CdI2-type palladium ditelluride by r2SCAN => electrical resistivity of a square nanowire 8 nm wide at room temperature (r2SCAN) 39.8 μΩ·cm
trigonal PtTl2As2S6 (P-3) by HSE06 => calculated E_g (direct) 1.83 eV
Na2TiNiH6 (P4/mmm) by PBEsol (remark: the magnetic order is undecided) => maximum local moment m_max 0.15 μ_B, net magnetization 0.04 T, absolute value of the spin polarization at E_F 13 %, lowest energy among non-FM spin configurations, referenced to FM 2 meV per magnetic atom
rhombohedral TaTlF6 (R-3) by r2SCAN => electronic part of the relative permittivity (ε_el) 2.52, frequency of the softest optical mode at the Brillouin-zone center 40 cm⁻¹, highest Γ-point phonon frequency including LO–TO splitting 683 cm⁻¹